Simulation summary

When YGaAl2 (P4/mmm, No. 123) is calculated with rev-vdW-DF2, the density of states within about 0.4 eV of the Fermi level is 0.346 states/eV per atom.